{"compound": "tetragonal Cs3F6Y(112) slab", "space_group": "I4/mmm", "system": "outermost layer F, subsurface 2 F, from the bulk band edges", "method": "HSE06", "ionization energy [eV]": 8.4}
{"compound": "orthorhombic vanadium dioxide(100) slab", "space_group": "Pca21", "system": "outermost layer O, subsurface O and V, from the bulk band edges", "method": "HSE06", "ionization energy [eV]": 8.7}
{"compound": "NaTb(SO4)2·H2O", "space_group": "P3121", "system": "(11-20) surface, ending in 2 O over 2 O and 2 O, from the bulk band edges", "method": "r2SCAN", "remark": "4f levels left out", "ionization energy [eV]": 8.0}
{"compound": "Sr4PtO6", "space_group": "R-3c", "system": "(10-11) surface, ending in O over 2 Sr, from the bulk band edges", "method": "HSE06", "ionization energy [eV]": 3.8}
{"compound": "orthorhombic ordered GeSe0.75S0.25(110) slab", "space_group": "Pmn21", "system": "outermost layer Se, subsurface Ge, from the bulk band edges", "method": "r2SCAN", "ionization energy [eV]": 4.8}
{"compound": "monoclinic zinc fluoroborate(010) slab", "space_group": "C2/c", "system": "outermost layer 2 F, subsurface 2 B (out of B2F4), 4 F (out of B2F4), 2 F and Zn, from the bulk band edges", "method": "r2SCAN+rVV10", "ionization energy [eV]": 10.9}
{"compound": "cubic Ba2MoO6Zn(111) slab", "space_group": "Fm-3m", "system": "outermost layer half a plane of Zn, subsurface BaO3, from the bulk band edges", "method": "r2SCAN", "ionization energy [eV]": 4.8}
{"compound": "orthorhombic Cs2Mn3Te4(001) slab", "space_group": "Ibam", "system": "outermost layer half a plane of Cs, subsurface 2 Te, from the bulk band edges", "method": "r2SCAN+rVV10", "ionization energy [eV]": 2.5}
{"compound": "tetragonal Ba4In2S5Te2(001) slab", "space_group": "P4/mbm", "system": "outermost layer half a plane of Te, subsurface In, from the bulk band edges", "method": "HSE06", "ionization energy [eV]": 6.5}
{"compound": "monoclinic Mg5O6Zn(111) slab", "space_group": "C2/m", "system": "outermost layer Mg2O2, subsurface MgZnO2, from the bulk band edges", "method": "r2SCAN", "ionization energy [eV]": 5.2}
{"compound": "monoclinic MnO8Ta2Zn2(100) slab", "space_group": "C2/c", "system": "outermost layer Zn, subsurface O, from the bulk band edges", "method": "r2SCAN+U", "ionization energy [eV]": 5.0}
{"compound": "monoclinic P2S7(100) slab", "space_group": "P21/c", "system": "outermost layer S, subsurface S, P, S, S and S, from the bulk band edges", "method": "r2SCAN+rVV10", "ionization energy [eV]": 6.5}
{"compound": "Ba2TiGe2O8", "space_group": "P4bm", "system": "(110) surface, ending in half a plane of O over Ba, from the bulk band edges", "method": "HSE06", "ionization energy [eV]": 7.0}
{"compound": "alpha-copper(II) pyrophosphate(001) slab", "space_group": "C2/c", "system": "outermost layer Cu, subsurface 2 O, from the bulk band edges", "method": "r2SCAN", "ionization energy [eV]": 7.1}
{"compound": "cubic yttrium gallium garnet(100) slab", "space_group": "Ia-3d", "system": "outermost layer half a plane of YGa, subsurface 2 O, from the bulk band edges", "method": "r2SCAN", "ionization energy [eV]": 6.8}
{"compound": "monoclinic thallium zinc phosphate(101) slab", "space_group": "P21", "system": "outermost layer O, subsurface Tl2O, from the bulk band edges", "method": "r2SCAN", "ionization energy [eV]": 6.5}